Calculated properties

We ran PBEsol on Sr5CaZn4 (P4/mmm) and found that its formation energy is -0.12 eV/atom.
When Ba3Sr2SnS6 (C2) is calculated with LDA (remark: doubtful: it includes the strain energy of another functional's geometry), the energy of mixing from Ba5SnS6 and Sr5SnS6 in the C2/m structure is 12.76 meV/atom.
When the (001) surface of MoSn2O6 (P42/mnm) (19.4 Å film) is calculated with PBEsol (remark: doubtful), the work function is 4.19 eV.
We ran MEAM (force field) on Mn3Co (I4/mmm) and found that its lowest optical phonon at the zone centre (negative if imaginary) is 111.9 cm⁻¹.